With MACE-MPA-0 (machine-learned potential), we obtain for La7Ac in #225 a mixing enthalpy (reference states: Ac and La, both in space group Fm-3m) of 5.142 meV per atom, an isotropic Poisson ratio (VRH) of 0.208, a longitudinal wave speed c_L in a polycrystal of 2.612 km/s, a polycrystalline transverse sound velocity of 1.586 km/s and a Θ_D (elastic) of 155.3 K.